DFT results

rhombohedral Sc4Ru3Ga(10-10) (R-3m, No. 166), 5.2 Å slab by DFT (r2SCAN) => D(E) averaged from about 0.2 eV below to about 0.2 eV above E_F 0.570 states/eV per atom
monoclinic Sn5SSe4(100) (C2/m, No. 12), 18.1 Å slab by MS-PBEl (remark: doubtful: the cells may differ in a second way, such as a distortion that only some of them made, so their differences needn't come from the stated change) => electron work function 4.25 eV
orthorhombic Ru2AlP (Cmcm, No. 63) by PET-MAD-S 1.6 (machine-learned potential) => V/N 13.4 Å^3/atom
Ir2CoPt (R3m), (11-20) surface, 8.1 Å film by DFT (PBEsol) => net spin moment 0.49 μ_B/atom
orthorhombic TiNbMo6 (Amm2, No. 38) by HISS => D(E) averaged from about 0.4 eV below to about 0.4 eV above E_F 0.534 states/eV per atom
orthorhombic Sc6Ru5Ge(001) (Immm, No. 71), 6.7 Å slab by DFT (PBEsol) => electron work function 4.19 eV
Zr10AlSnSb4 (I422), Cd substituting for Sb, 25% Cd by OFR2 => D(E) averaged from about 0.4 eV below to about 0.4 eV above E_F 0.847 states/eV per atom
trigonal Fe7GaAl4(10-10) (P-3m1, No. 164), 3.5 Å slab by hybrid DFT (HSE06) => theoretical energy gap 0.00 eV